{"compound": "SrAgBi", "space_group": "P63mc", "method": "PET-MAD-S 1.6 (machine-learned potential)", "stiffness matrix element C44 [GPa]": 21.61, "ν_VRH": 0.201, "polycrystalline P-wave velocity [km s⁻¹]": 2.852, "polycrystalline transverse sound velocity [km s⁻¹]": 1.745, "Debye temperature (elastic) [K]": 184.4}
{"compound": "BeHgSiGeAs4", "space_group": "I-4", "system": "1 + 1 superlattice", "method": "MACE-MPA-0 (machine-learned potential)", "stiffness matrix element C44 [GPa]": 36.89, "highest Γ-point phonon frequency of the simulation cell [1/cm]": 463.4, "ν_VRH": 0.315, "polycrystalline P-wave velocity [km s⁻¹]": 4.315, "polycrystalline transverse sound velocity [km s⁻¹]": 2.243, "Debye temperature (elastic) [K]": 264.2}
{"compound": "CrMgN2", "space_group": "P63/mmc", "method": "PET-OMat-S (machine-learned potential)", "stiffness matrix element C44 [GPa]": 175.5, "highest Γ-point phonon frequency of the simulation cell [1/cm]": 771.2, "ν_VRH": 0.194, "polycrystalline P-wave velocity [km s⁻¹]": 9.846, "polycrystalline transverse sound velocity [km s⁻¹]": 6.066, "Debye temperature (elastic) [K]": 971.7}
{"compound": "Ba3STe2", "space_group": "P-3m1", "method": "PET-OMAD-S (machine-learned potential)", "stiffness matrix element C44 [GPa]": 27.63, "highest Γ-point phonon frequency of the simulation cell [1/cm]": 179.6, "ν_VRH": 0.266, "polycrystalline P-wave velocity [km s⁻¹]": 3.427, "polycrystalline transverse sound velocity [km s⁻¹]": 1.936, "Debye temperature (elastic) [K]": 190.3}
{"compound": "wurtzite GeC", "space_group": "P63mc", "method": "MACE-MPA-0 (machine-learned potential)", "stiffness matrix element C44 [GPa]": 86.41, "ν_VRH": 0.244, "Vickers hardness predicted by an empirical model [GPa]": 16.46, "polycrystalline P-wave velocity [km s⁻¹]": 7.547, "polycrystalline transverse sound velocity [km s⁻¹]": 4.389, "Debye temperature (elastic) [K]": 626.1}
{"compound": "Co10CuPd", "space_group": "P-6m2", "system": "SL with (m, n) = (1, 1)", "method": "EAM (force field)", "stiffness matrix element C44 [GPa]": 55.68, "ν_VRH": 0.347, "polycrystalline P-wave velocity [km s⁻¹]": 5.286, "polycrystalline transverse sound velocity [km s⁻¹]": 2.557, "Debye temperature (elastic) [K]": 378.1}
{"compound": "Cd4CoCu3", "space_group": "P4/mmm", "method": "PET-OMat-S (machine-learned potential)", "stiffness matrix element C44 [GPa]": 60.66, "highest Γ-point phonon frequency of the simulation cell [1/cm]": 184.1, "ν_VRH": 0.370, "polycrystalline P-wave velocity [km s⁻¹]": 3.695, "polycrystalline transverse sound velocity [km s⁻¹]": 1.677, "Debye temperature (elastic) [K]": 223.0}
{"compound": "BaGaPtSn2", "space_group": "I4mm", "method": "MACE-MPA-0 (machine-learned potential)", "stiffness matrix element C44 [GPa]": 31.80, "ν_VRH": 0.289, "polycrystalline P-wave velocity [km s⁻¹]": 3.380, "polycrystalline transverse sound velocity [km s⁻¹]": 1.843, "Debye temperature (elastic) [K]": 206.8}